First-principles data

When Ta(NMe2)5 adsorbed on amorphous HfO2 with 6.7 F per nm² (coverage 0.84 per nm², intact) is calculated with r2SCAN+rVV10 (remark: one small patch, and a learned potential made the glass; the surface is metastable, as it has a lower form; a bond of the surface opens), the shortest bond from adsorbate H to surface Hf is 2.36 Å, the shortest bond from adsorbate N to surface Hf is 2.27 Å, the shortest bond from adsorbate Ta to surface F is 2.21 Å, the largest change in Ta-N bond length on adsorption is 0.352 Å, the largest change in C-N bond length on adsorption is 0.038 Å and the largest change in C-H bond length on adsorption is -0.011 Å.